formula & space group & case & method & remark & result & experiment \\
\hline
CaCuO2 & I41/amd & - & r2SCAN+U & - & max. atomic moment 0.59 Bohr magnetons; saturation magnetisation μ_0M_s 0.00 T; energy change from FM to the most stable non-FM ordering -25 meV per magnetic atom & CaCuO2 (P4/mmm): ordered moment 0.51 μB (for Cu) \\
K$_{5}$BaNb$_{6}$O$_{18}$(001) surface & Immm & - & r²SCAN & - & specific surface energy 0.99 J/m² & - \\
BaIr$_{2}$O$_{6}$ & P-31m & - & r²SCAN & - & mass density 7.55 g/cc; decomposition energy (negative if stable) 21 meV/atom; energy of cohesion 5.11 eV/atom & - \\
Sr$_{2}$InF$_{7}$ & P2$_{1}$/c & - & r²SCAN & - & mass density 5.04 g/cc; energy of cohesion 4.92 eV/atom & - \\
LaCrGa3 & Pm-3m & - & SCAN & - & max. atomic moment 1.14 Bohr magnetons; saturation magnetisation μ_0M_s 0.12 T; modulus of the electron spin polarization P(E$_{F}$) 16 %; energy change from FM to the most stable non-FM ordering 25 meV per magnetic atom & - \\
HfTiN & Cmmm & - & PBEsol+DMFT at 600 K with a fixed double counting & - & magnetic-ion share of the DMFT DOS at the gap edge where that share is smaller (0 if gapless or if a wide band sets the gap) 0.00 % & - \\
Zr$_{3}$GeO$_{8}$ & I-42m & - & HSE & - & formation energy per atom -3.12 eV/atom & - \\
Y$_{4}$RuTe & Pnma & - & r²SCAN & the magnetic order is undecided & total magnetic moment per atom 0.08 μ_B/atom & - \\
Zr$_{2}$Mn$_{3}$Ga & P6$_{3}$/mmc & - & r²SCAN & - & bulk modulus K 88 GPa & - \\
Sr$_{5}$CoP$_{4}$ & C2/m & - & r²SCAN & - & average volume per atom 29.4 Å³ per atom & - \\
NaFeO2 & R3 & (10-11) surface & r²SCAN & may be polar & specific surface energy 0.81 J/m² & - \\
CrVTe$_{4}$ & P2/m & - & r2SCAN+rVV10 & - & average volume per atom 26.2 Å³ per atom & - \\
Co$_{2}$BPSe$_{6}$ & P1 & - & r2SCAN+rVV10 & - & mass density 5.84 g/cc; decomposition energy (negative if stable) 157 meV/atom; energy of cohesion 3.76 eV/atom; D(E$_{F}$) 0.51 per eV per atom & - \\
Ca3Sc2Si3O12 & Ia-3d & - & GW (G₀W₀@r2SCAN) & - & computed bandgap 7.40 eV & - \\
AgZn$_{5}$C$_{3}$ & Pc & - & r²SCAN & - & formation energy per atom 0.01 eV/atom & - \\
Co$_{2}$FeRuS$_{5}$ & I-4 & - & r2SCAN+rVV10 & - & max. atomic moment 2.88 Bohr magnetons; saturation magnetisation μ_0M_s 0.06 T; modulus of the electron spin polarization P(E$_{F}$) 11 %; energy change from FM to the most stable non-FM ordering -71 meV per magnetic atom & - \\
SrCa$_{2}$CuFe$_{2}$O$_{7}$ & P4/mmm & - & r2SCAN+U & - & total magnetic moment per atom 0.00 μ_B/atom & - \\
WMn$_{4}$Fe & Cmmm & - & r²SCAN & - & mass density 9.38 g/cc; decomposition energy (negative if stable) 133 meV/atom; energy of cohesion 4.12 eV/atom; D(E$_{F}$) 0.72 per eV per atom & - \\
NaFeGa$_{4}$O$_{8}$ & Cm & - & r2SCAN+U & the magnetic order is undecided & total magnetic moment per atom 0.07 μ_B/atom & - \\
MgCr$_{2}$C & P6$_{3}$/mmc & double counting: fixed, bands: pbesol, kelvin: 600 & PBEsol+DMFT at 600 K with a fixed double counting, paramagnetic & - & computed paramagnetic-phase band gap from dynamical mean-field theory 0.0 eV; ratio of the DMFT effective mass to the band mass 1.93; DMFT Sommerfeld coefficient C$_{el}$/T per formula unit 32.8 mJ/(mol K²); largest PM-state long-lived site magnetic moment along one axis calculated with DMFT 0.93 Bohr magnetons; largest DMFT instantaneous on-site magnetic moment (z component) 2.22 Bohr magnetons & - \\
Cu$_{2}$SnTaTe$_{5}$ & C2/c & - & r2SCAN+rVV10 & - & average volume per atom 28.9 Å³ per atom & - \\
B$_{34}$O$_{9}$S$_{28}$ & P1 & - & r2SCAN+rVV10 & - & bulk modulus K 47 GPa & - \\
Hf$_{2}$Mo$_{2}$N & P3 & - & r²SCAN & - & total magnetic moment per atom 0.00 μ_B/atom & - \\
ZnSiAs$_{2}$ & P-4m2 & - & the learned potential PET-MAD, at its own relaxed structure and not DFT's & - & MLIP-relaxed volume 21.52 Å³ per atom; MLFF-predicted E$_{form}$ after MLFF relaxation -0.242 eV/atom; energy relative to competing phases from a machine-learning potential at its own optimized geometries 35 meV/atom & ZnSiAs2 (I-42d): formation enthalpy -92.9 kJ/mol, or -0.241 eV/atom \\